Calculated properties

Formula, Symmetry, Method, Remark, ΔH_f [eV per atom]
Ca2MgNi4Sn3, "P-4m2, no. 115", DFT (PBEsol), -, -0.4
C4H8N2Te4, C2/m, r2SCAN meta-GGA, doubtful: it includes the strain energy of another functional's geometry, 0.2
ZrRhAu, "I4mm, no. 107", DFT (PBEsol), -, -0.7
TlInSe, "C2/m, no. 12", HSE06 hybrid DFT, doubtful: it includes the strain energy of another functional's geometry, -0.4
Ti6AlPb, "P-6m2, no. 187", PET-OMAD-S (machine-learned potential), -, -0.2
RhNiAl, "P3m1, no. 156", PET-OMat-S (machine-learned potential), -, -0.1
Hg4SSeTe2, "P1, no. 1", DFT (PBEsol), -, -0.1
MgPb5Se2Te4, P3m1, GAM, -, -0.3